Compound & Space group & Functional & Density of electronic states at ε_F [per eV per atom] \\
\hline
V3Rh & No. 63 & r2SCAN & 0.61 \\
ScAg5Zn2 & No. 38 & r2SCAN & 0.68 \\
Zr3Rh2IrGa3 & No. 189 & r2SCAN & 0.53 \\
Sc2Pd3 & No. 63 & r2SCAN & 0.52 \\
Sr2PtCu2 & No. 71 & r2SCAN & 0.49 \\
La2Rh3IrP4 & No. 115 & r2SCAN & 0.49 \\
RhPt3Al & No. 63 & r2SCAN & 0.80 \\
NbCuGa & No. 38 & r2SCAN & 0.36 \\
Hf4AuZnN2 & P-6m2 & r2SCAN & 0.44 \\
Y2RuAu & No. 123 & r2SCAN & 0.54 \\
YMnPdSi2 & No. 119 & r2SCAN & 0.31 \\
AgCrIrO6 & No. 163 & r2SCAN & 0.46 \\
Ni2Cu3Al & No. 65 & r2SCAN & 0.33 \\
Rh2Ga5 & No. 15 & r2SCAN & 0.21 \\
Ti3NbC2 & No. 166 & r2SCAN & 0.74 \\
Ca2Zn12Ga5 & No. 166 & r2SCAN & 0.20 \\
La5Sn2N2 & No. 123 & r2SCAN+rVV10 & 0.33 \\
C12H16AuS8 & No. 1 & r2SCAN+rVV10 & 0.13 \\
CaMgPt2P2 & No. 26 & r2SCAN & 0.16 \\
TiNb3Ga2 & No. 65 & r2SCAN & 0.63 \\
Pd7Cu2 & P-31m & r2SCAN & 1.26 \\
Ca2Co12As7 & No. 174 & r2SCAN & 0.26 \\
TiFeCo6 & No. 123 & r2SCAN & 0.59 \\
Zr3Pt4Zn2 & No. 12 & r2SCAN & 0.58 \\
NdCrB4 & No. 55 & r2SCAN & 0.055 \\
Ca2AuBi & No. 123 & r2SCAN+rVV10 & 0.27 \\
Y3Ru3Zn8 & No. 71 & r2SCAN & 0.47 \\
Y3Pd4Ge6 & No. 11 & r2SCAN & 0.34 \\
Sr2AlGe2 & No. 12 & r2SCAN & 0.40 \\
Zn3InGa2 & No. 12 & r2SCAN & 0.32 \\
Sr4MgRu3O12 & No. 229 & r2SCAN & 0.078 \\
Fe3Rh3Si2 & No. 160 & r2SCAN & 0.51 \\